Calculated properties

cubic InLi2Tb (Fm-3m), temperature: 300; a constant relaxation time in PBEsol with spin-orbit coupling; thermopower of the undoped material at 300 K: -14 uV/K